Simulation summary

1. SrCaS2O8 (space group R-3): PBEsol+D3(BJ) mean electron mass 0.49 electron masses
2. IrSiTe (space group P21/c): DFT (PBEsol) (remark: doubtful) mean electron mass 0.77 electron masses
3. half-Heusler TiIrAs (space group F-43m, cubic): mBJ mean electron mass 0.64 electron masses
4. SrLa2SnO6 (space group R3, rhombohedral): DFT (PBEsol) mean electron mass 0.54 electron masses
5. Cd3Nb2O8 (space group C2/m, monoclinic): r2SCAN+D3(BJ)-ATM mean electron mass 0.69 electron masses
6. FrBaF3 (space group R3c, rhombohedral): DFT (PBEsol) mean electron mass 0.42 electron masses
7. BeCd2Zn3Te6 (space group P3m1, trigonal): mTASK mean electron mass 0.16 electron masses
8. KGeP (space group P6_3mc, hexagonal): PBEsol+D3 mean electron mass 0.29 electron masses
9. Rb2ZnGeSe4 (space group I-42m, tetragonal): r2SCAN+rVV10 mean electron mass 0.51 electron masses
10. In2GaAlP3Sb (space group Cm, monoclinic): DFT (r2SCAN) mean electron mass 0.13 electron masses
11. KLi6AsO6 (space group R-3m): DFT (PBEsol) mean electron mass 0.50 electron masses
12. Ga4P2AsSb (space group Pmm2): DFT (r2SCAN) mean electron mass 0.10 electron masses